Simulation summary

r2SCAN run on Ir-Al compound IrAl2 (space group Pnma, no. 62) finished: mean Bader charge (Ir) = -3.99 e, mean Bader charge (Al) = 2.00 e
r2SCAN+U+rVV10 run on potassium silver vanadium chloride (K2AgVCl6) (space group C2/m, no. 12) finished: mean Bader charge (K) = 0.88 e, mean Bader charge (Ag) = 0.59 e, mean Bader charge (V) = 1.77 e, mean Bader charge (Cl) = -0.69 e
r2SCAN+rVV10 run on copper gallium telluride (CuGa2Te4) (space group P-42m, no. 111) finished: mean Bader charge (Cu) = 0.22 e, mean Bader charge (Ga) = 0.67 e, mean Bader charge (Te) = -0.39 e
r2SCAN run on zirconium nickel silicide (Zr4NiSi) (space group I422, no. 97) finished: mean Bader charge (Zr) = 0.80 e, mean Bader charge (Ni) = -1.42 e, mean Bader charge (Si) = -1.77 e
r2SCAN+U run on rhombohedral CoZrF6 (space group R-3) finished: mean Bader charge (Co) = 1.61 e, mean Bader charge (Zr) = 2.91 e, mean Bader charge (F) = -0.75 e
r2SCAN run on Ca-Rh-Ga-Sn compound Ca2Rh2Ga3Sn (space group Cm, no. 8) finished: mean Bader charge (Ca) = 1.38 e, mean Bader charge (Rh) = -1.23 e, mean Bader charge (Ga) = -0.05 e, mean Bader charge (Sn) = -0.13 e
r2SCAN run on LiMgPd4Sn2 (space group R-3m) finished: mean Bader charge (Li) = 0.86 e, mean Bader charge (Mg) = 1.61 e, mean Bader charge (Pd) = -0.83 e, mean Bader charge (Sn) = 0.43 e
r2SCAN+rVV10 run on K3YAs2S8 (space group C2/c, no. 15) finished: mean Bader charge (K) = 0.84 e, mean Bader charge (Y) = 2.04 e, mean Bader charge (As) = 1.21 e, mean Bader charge (S) = -0.87 e
r2SCAN run on Y-Au-Ga compound YAu2Ga (space group P63/mmc, no. 194) finished: mean Bader charge (Y) = 1.84 e, mean Bader charge (Au) = -1.08 e, mean Bader charge (Ga) = 0.31 e
r2SCAN run on Ni3CoSe2S2 (space group Cmm2, no. 35) finished: mean Bader charge (Ni) = 0.45 e, mean Bader charge (Co) = 0.57 e, mean Bader charge (Se) = -0.38 e, mean Bader charge (S) = -0.59 e
r2SCAN+rVV10 run on calcium gluconate (space group C2, no. 5) finished: mean Bader charge (Ca) = 1.65 e, mean Bader charge (H) = 0.31 e, mean Bader charge (C) = 0.72 e, mean Bader charge (O) = -1.22 e
r2SCAN run on Pb2GaSbS5 (space group Cmc21, no. 36) finished: mean Bader charge (Pb) = 1.11 e, mean Bader charge (Ga) = 1.27 e, mean Bader charge (Sb) = 1.27 e, mean Bader charge (S) = -0.95 e
r2SCAN run on PdPt (space group I41/amd) finished: mean Bader charge (Pd) = 0.12 e, mean Bader charge (Pt) = -0.12 e
r2SCAN run on Au-In-Ga compound Au5InGa (space group P4/mmm, no. 123) finished: mean Bader charge (Au) = -0.33 e, mean Bader charge (In) = 0.88 e, mean Bader charge (Ga) = 0.78 e
r2SCAN run on lithium niobium oxide (LiNb10O18) (space group P21/c, no. 14) finished: mean Bader charge (Li) = 0.96 e, mean Bader charge (Nb) = 2.15 e, mean Bader charge (O) = -1.25 e
r2SCAN+rVV10 run on Rb3AsCl6 (space group P21/c, no. 14) finished: mean Bader charge (Rb) = 0.87 e, mean Bader charge (As) = 1.38 e, mean Bader charge (Cl) = -0.66 e
r2SCAN run on Mg-Pt compound MgPt (space group Pm-3m, no. 221) finished: mean Bader charge (Mg) = 1.63 e, mean Bader charge (Pt) = -1.63 e
r2SCAN run on Ra2MgRuO6 (space group Fm-3m) finished: mean Bader charge (Ra) = 1.64 e, mean Bader charge (Mg) = 1.77 e, mean Bader charge (Ru) = 2.18 e, mean Bader charge (O) = -1.20 e
r2SCAN run on Sr-Au-Al compound Sr2Au3Al (space group Fmmm, no. 69) finished: mean Bader charge (Sr) = 1.43 e, mean Bader charge (Au) = -1.36 e, mean Bader charge (Al) = 1.21 e
r2SCAN run on r-TiAl2 finished: mean Bader charge (Ti) = 0.87 e, mean Bader charge (Al) = -0.44 e
r2SCAN run on Ti2Mn (space group Cmcm) finished: mean Bader charge (Ti) = 0.78 e, mean Bader charge (Mn) = -1.57 e
r2SCAN+rVV10 run on barium cadmium sulfide (BaCdS2) (space group Pnma, no. 62) finished: mean Bader charge (Ba) = 1.48 e, mean Bader charge (Cd) = 0.90 e, mean Bader charge (S) = -1.19 e
r2SCAN run on Ni-Pd-Ag-In compound NiPdAgIn (space group F-43m, no. 216) finished: mean Bader charge (Ni) = -0.07 e, mean Bader charge (Pd) = -0.45 e, mean Bader charge (Ag) = -0.08 e, mean Bader charge (In) = 0.59 e
r2SCAN run on cesium rubidium scandium fluoride (Cs2RbScF6) (space group I4/m, no. 87) finished: mean Bader charge (Cs) = 0.92 e, mean Bader charge (Rb) = 0.90 e, mean Bader charge (Sc) = 2.23 e, mean Bader charge (F) = -0.83 e